First-principles data

At the r2SCAN on HSE06 geometries level, B on Al's site next to Sc on Al's site in wurtzite AlN (P63mc) (charge -1, spin 1/2, about C1 symmetry, nucleus: N with 4 Al at 1.88 to 1.93 Å, 3.54 Å from the atom with the most spin) shows a quadrupole coupling eQVzz/h of ¹⁴N of 0.31 MHz and a net spin on the atom (in its Voronoi cell) of 0.059 electrons.